Computed values

* amorphous indium gallium zinc oxide with an atomic ratio of In:Ga:Zn = 2:3:1, In atom (bonded to 6 O; 3.60 Å from the defect) at an O vacancy (charge +2; the missing O was bonded to 2 In, 1 Ga and 1 Zn; nearest metals In at 2.1 Å, Ga at 2.2 Å, In at 2.3 Å, Zn at 2.6 Å and In at 3.2 Å): HSE06 on r2SCAN geometries (remark: such values missed their lab check, which had only other elements; a learned potential made the glass) ¹¹⁵In NMR quadrupolar coupling parameter C_Q -129 MHz
* a-In2O3, In atom (bonded to 5 O at 2.07 to 2.24 Å), quenched structure 7, no defects: r2SCAN with semicore states (remark: such values missed their lab check, which had only other elements; a learned potential made the glass) ¹¹⁵In NMR quadrupolar coupling parameter C_Q 217 MHz
* amorphous indium gallium zinc oxide with an atomic ratio of In:Ga:Zn = 1:3:2, In atom (bonded to 5 O at 2.05 to 2.34 Å), quenched structure 6, no defects: LAK on r2SCAN geometries (remark: such values missed their lab check, which had only other elements; a learned potential made the glass) ¹¹⁵In NMR quadrupolar coupling parameter C_Q -247 MHz
* amorphous In-Ga-Zn oxide (In:Ga:Zn = 10:1:1), In atom (bonded to 5 O; 3.95 Å from the defect) at an O vacancy (charge 0; the missing O was bonded to 2 In and 1 Ga; nearest metals In at 1.7 Å, Ga at 1.8 Å, In at 2.6 Å, Zn at 3.7 Å and Ga at 3.8 Å): LAK on r2SCAN geometries (remark: such values missed their lab check, which had only other elements; a learned potential made the glass) ¹¹⁵In NMR quadrupolar coupling parameter C_Q -187 MHz
* amorphous indium gallium zinc oxide with an atomic ratio of In:Ga:Zn = 3:1:1, In atom (bonded to 5 O; 2.82 Å from the defect) at an O vacancy (charge +2; the missing O was bonded to 1 In and 2 Ga; nearest metals Ga at 2.1 Å, Ga at 2.2 Å, In at 2.8 Å, In at 3.4 Å and In at 3.5 Å): DFT (r2SCAN) (remark: such values missed their lab check, which had only other elements; a learned potential made the glass) ¹¹⁵In NMR quadrupolar coupling parameter C_Q 288 MHz, quadrupolar asymmetry parameter η_Q 0.55
* non-crystalline In-Ga oxide of metal composition In:Ga = 2:1, In atom (with a share of the trapped electrons; neighbours O at 2.18, 2.18, 2.18 and 2.21 Å; nearest metal In at 2.82 Å; 1.88 Å from the defect) at an O vacancy with one H 2.6 Å away (charge -1; as H on metal; the missing O was bonded to 2 In and 1 Ga; the metals nearest to the vacant site are In at 1.4 Å, In at 1.9 Å, Ga at 2.2 Å, In at 3.4 Å and In at 3.4 Å): HSE06 on r2SCAN geometries (remark: such values missed their lab check, which had only other elements; a learned potential made the glass; metals trap two of the electrons, and in HSE06 such forms are almost never as stable as charge +1) ¹¹⁵In NMR quadrupolar coupling parameter C_Q 294 MHz, quadrupolar asymmetry parameter η_Q 0.73
* non-crystalline In-Zn oxide of metal composition In:Zn = 2:1, In atom (bonded to 5 O at 2.03 to 2.64 Å), quenched structure 6, no defects: r2SCAN with semicore states (remark: such values missed their lab check, which had only other elements; a learned potential made the glass) ¹¹⁵In NMR quadrupolar coupling parameter C_Q -151 MHz
* InGaZnO4 (amorphous, quench rate = 3 K/ps), In atom (bonded to 5 O; 2.55 Å from the defect) at interstitial H (charge -1; as a hydroxyl; nearest metals Ga at 2.4 Å, Zn at 2.4 Å, In at 2.5 Å, In at 2.8 Å and Ga at 3.3 Å): HSE06 on r2SCAN geometries (remark: such values missed their lab check, which had only other elements; a learned potential made the glass; it may ionize in a larger cell; metals trap two of the electrons, and in HSE06 such forms are almost never as stable as charge +1; includes a lasting rearrangement of the glass) ¹¹⁵In NMR quadrupolar coupling parameter C_Q -207 MHz
* non-crystalline In-Zn oxide of metal composition In:Zn = 5:1, In atom (bonded to 6 O at 2.10 to 2.44 Å), quenched structure 7, no defects: r2SCAN with semicore states (remark: such values missed their lab check, which had only other elements; a learned potential made the glass) ¹¹⁵In NMR quadrupolar coupling parameter C_Q -256 MHz
* amorphous In-Ga oxide (In:Ga = 3:1), In atom (bonded to 6 O; 3.56 Å from the defect) at interstitial H (charge -1; as a hydroxyl; nearest metals In at 2.4 Å, In at 2.6 Å, In at 2.8 Å, In at 2.8 Å and In at 3.5 Å): DFT (r2SCAN) (remark: such values missed their lab check, which had only other elements; a learned potential made the glass; it may ionize in a larger cell; metals trap two of the electrons, and in HSE06 such forms are almost never as stable as charge +1; includes a lasting rearrangement of the glass) ¹¹⁵In NMR quadrupolar coupling parameter C_Q 170 MHz, quadrupolar asymmetry parameter η_Q 0.87
* amorphous indium gallium zinc oxide with an atomic ratio of In:Ga:Zn = 3:2:1, In atom (bonded to 6 O at 2.09 to 2.28 Å), quenched structure 8, no defects: LAK on r2SCAN geometries (remark: such values missed their lab check, which had only other elements; a learned potential made the glass) ¹¹⁵In NMR quadrupolar coupling parameter C_Q -194 MHz
* amorphous In-Ga-Zn oxide (In:Ga:Zn = 1:4:1), In atom (bonded to 5 O; 3.70 Å from the defect) at an O vacancy holding one H (charge -1; as H on metal; the missing O was bonded to 1 In and 2 Ga; nearest metals In at 1.7 Å, Ga at 1.9 Å, Ga at 1.9 Å, Ga at 3.2 Å and Ga at 3.6 Å): DFT (r2SCAN) (remark: such values missed their lab check, which had only other elements; a learned potential made the glass; metals trap two of the electrons, and in HSE06 such forms are almost never as stable as charge +1) ¹¹⁵In NMR quadrupolar coupling parameter C_Q -251 MHz, quadrupolar asymmetry parameter η_Q 0.23
* amorphous indium gallium zinc oxide with an atomic ratio of In:Ga:Zn = 5:1:3, In atom (bonded to 6 O; to 5 O without the defect; 2.56 Å from the defect) at interstitial H (charge -1; as a hydroxyl; nearest metals Zn at 2.6 Å, Zn at 2.6 Å, In at 2.6 Å, In at 2.6 Å and Ga at 2.7 Å): HSE06 on r2SCAN geometries (remark: such values missed their lab check, which had only other elements; a learned potential made the glass; metals trap two of the electrons, and in HSE06 such forms are almost never as stable as charge +1; includes a lasting rearrangement of the glass) ¹¹⁵In NMR quadrupolar coupling parameter C_Q -112 MHz
* amorphous indium gallium zinc oxide with an atomic ratio of In:Ga:Zn = 2:1:3, In atom (bonded to 5 O; to 6 O without the defect; 2.16 Å from the defect) at an O vacancy (charge +2; the missing O was bonded to 3 In and 1 Zn; nearest metals Zn at 2.1 Å, In at 2.2 Å, In at 2.4 Å, In at 2.6 Å and In at 3.5 Å): LAK on r2SCAN geometries (remark: such values missed their lab check, which had only other elements; a learned potential made the glass; includes a lasting rearrangement of the glass) ¹¹⁵In NMR quadrupolar coupling parameter C_Q 242 MHz
* non-crystalline In-Ga oxide of metal composition In:Ga = 1:2, In atom (bonded to 6 O at 2.10 to 2.25 Å), quenched structure 8, no defects: r2SCAN with semicore states (remark: such values missed their lab check, which had only other elements; a learned potential made the glass) ¹¹⁵In NMR quadrupolar coupling parameter C_Q 184 MHz
* non-crystalline In-Zn oxide of metal composition In:Zn = 1:2, In atom (bonded to 5 O; 3.88 Å from the defect) at an O vacancy (charge 0; the missing O was bonded to 1 In and 3 Zn; nearest metals Zn at 1.5 Å, Zn at 1.7 Å, Zn at 1.8 Å, In at 2.8 Å and In at 2.9 Å): DFT (r2SCAN) (remark: such values missed their lab check, which had only other elements; a learned potential made the glass) ¹¹⁵In NMR quadrupolar coupling parameter C_Q 161 MHz, quadrupolar asymmetry parameter η_Q 0.66
* non-crystalline In-Zn oxide of metal composition In:Zn = 1:1, In atom (bonded to 5 O; 3.45 Å from the defect) at an O vacancy holding one H (charge +1; as H on metal; the missing O was bonded to 1 In and 2 Zn; nearest metals Zn at 1.8 Å, Zn at 1.9 Å, In at 2.4 Å, In at 3.4 Å and Zn at 3.5 Å): HSE06 on r2SCAN geometries (remark: such values missed their lab check, which had only other elements; a learned potential made the glass) ¹¹⁵In NMR quadrupolar coupling parameter C_Q -145 MHz
* amorphous indium gallium zinc oxide with an atomic ratio of In:Ga:Zn = 4:1:1, In atom (bonded to 6 O; 3.52 Å from the defect) at an O vacancy with one H 3.2 Å away (charge -1; as H on metal; the missing O was bonded to 2 In, 1 Ga and 1 Zn; the metals nearest to the vacant site are Ga at 1.5 Å, In at 1.9 Å, In at 2.1 Å, Ga at 3.7 Å and In at 3.8 Å): HSE06 on r2SCAN geometries (remark: such values missed their lab check, which had only other elements; a learned potential made the glass; it may ionize in a larger cell; metals trap two of the electrons, and in HSE06 such forms are almost never as stable as charge +1; includes a lasting rearrangement of the glass) ¹¹⁵In NMR quadrupolar coupling parameter C_Q 100 MHz
* non-crystalline In-Ga oxide of metal composition In:Ga = 1:1, In atom (bonded to 6 O at 2.12 to 2.32 Å), quenched structure 8, no defects: r2SCAN with semicore states (remark: such values missed their lab check, which had only other elements; a learned potential made the glass) ¹¹⁵In NMR quadrupolar coupling parameter C_Q 207 MHz
* amorphous indium gallium zinc oxide with an atomic ratio of In:Ga:Zn = 1:1:2, In atom (bonded to 6 O; 3.65 Å from the defect) at an O vacancy holding one H (charge -1; as H on metal; the missing O was bonded to 1 In, 1 Ga and 2 Zn; nearest metals In at 1.7 Å, Zn at 2.1 Å, Zn at 2.2 Å, Ga at 2.6 Å and Ga at 3.5 Å): LAK on r2SCAN geometries (remark: such values missed their lab check, which had only other elements; a learned potential made the glass; metals trap two of the electrons, and in HSE06 such forms are almost never as stable as charge +1) ¹¹⁵In NMR quadrupolar coupling parameter C_Q 177 MHz
* amorphous In-Ga-Zn oxide (In:Ga:Zn = 2:1:2), In atom (neighbours O at 2.07, 2.13, 2.20 and 2.21 Å; H at 1.83 Å; nearest metal Ga at 2.94 Å; 1.83 Å from the defect) at interstitial H (charge -1; as H on metal; nearest metals In at 1.8 Å, In at 2.0 Å, Zn at 2.4 Å, Zn at 2.7 Å and In at 3.2 Å): LAK on r2SCAN geometries (remark: such values missed their lab check, which had only other elements; a learned potential made the glass; usually not the lowest form at this charge) ¹¹⁵In NMR quadrupolar coupling parameter C_Q -212 MHz, quadrupolar asymmetry parameter η_Q 0.56
* amorphous indium gallium zinc oxide with an atomic ratio of In:Ga:Zn = 4:2:3, In atom (bonded to 5 O; 3.58 Å from the defect) at an O vacancy (charge 0; the missing O was bonded to 2 In and 2 Zn; nearest metals Zn at 1.8 Å, In at 1.9 Å, Zn at 2.1 Å, In at 2.4 Å and Ga at 3.4 Å): DFT (r2SCAN) (remark: such values missed their lab check, which had only other elements; a learned potential made the glass) ¹¹⁵In NMR quadrupolar coupling parameter C_Q 160 MHz, quadrupolar asymmetry parameter η_Q 0.78
* amorphous In-Ga-Zn oxide (In:Ga:Zn = 5:1:6), In atom (with a share of the trapped electrons; neighbours O at 2.11, 2.12 and 2.23 Å; H at 1.80 Å; nearest metal In at 2.99 Å; 1.53 Å from the defect) at an O vacancy holding one H (charge -1; as H on metal; the missing O was bonded to 4 In; nearest metals In at 1.5 Å, In at 2.1 Å, In at 2.2 Å, In at 2.5 Å and Zn at 3.7 Å): LAK on r2SCAN geometries (remark: such values missed their lab check, which had only other elements; a learned potential made the glass; it may ionize in a larger cell; metals trap two of the electrons, and in HSE06 such forms are almost never as stable as charge +1) ¹¹⁵In NMR quadrupolar coupling parameter C_Q -142 MHz, quadrupolar asymmetry parameter η_Q 0.89
* amorphous indium gallium zinc oxide with an atomic ratio of In:Ga:Zn = 1:1:4, In atom (bonded to 6 O; 3.96 Å from the defect) at an O vacancy holding one H (charge -1; as H on metal; the missing O was bonded to 1 Ga and 2 Zn; nearest metals Zn at 1.4 Å, Ga at 1.8 Å, Zn at 2.0 Å, Zn at 3.4 Å and In at 3.6 Å): LAK on r2SCAN geometries (remark: such values missed their lab check, which had only other elements; a learned potential made the glass; it may ionize in a larger cell; metals trap two of the electrons, and in HSE06 such forms are almost never as stable as charge +1) ¹¹⁵In NMR quadrupolar coupling parameter C_Q 226 MHz